Compound, Space group, System, experiment, Theory, Remark, Result
tetragonal ErSbO4, "I-4m2, no. 119", -, -, PET-OMat-S (machine-learned potential), -, cell volume per atom 15 Å³/atom
tetragonal TiPbO2S, "P4/mmm, no. 123", -, -, PBE, -, calculated bandgap 0.3 eV
orthorhombic barium calcium titanium oxide (BaCaTi2O6), "Amm2, no. 38", -, -, PBE+U, -, direction-averaged hole mass m_h (harmonic mean) 1.248 m_e
tetragonal ordered Hf0.5Zr0.5O2, "P-4m2, no. 115", -, -, PET-OMat-S (machine-learned potential), without LO-TO splitting, top zone-centre optical mode 640 cm⁻¹
indium(II) telluride, -, "sheet, both in-plane lattice constants changed by +2%", -, PBE, -, calculated bandgap 1.0 eV
monoclinic ordered In0.75Al0.25N, "Pm, no. 6", -, -, PBE+D3, -, electron band mass 0.08 m_e
4Hc-TaSe2, P63mc, -, "a = 3.436, c = 25.532 Å (4H(c)); TaSe2 (α): density = 8.6 g/cm³", r2SCAN+D3(BJ), -, theoretical density 8.502 g/cm³; ⟨d_NN⟩ 2.593 Å; unit-cell edge length a 3.450 Å; c 25.68 Å; smallest separation between any tantalum atom and another atom 2.591 Å
half-Heusler BiPdDy, -, -, -, PBEsol, not the ground state, density of electronic states g(E) within roughly 0.2 eV on either side of the Fermi level 2.900 states/eV per atom; mean Fermi velocity ⟨v_F⟩ 0.547 10⁵ m/s; degree of spin polarisation around E_F -92.05 %; maximum atom-resolved spin moment 4.697 μ_B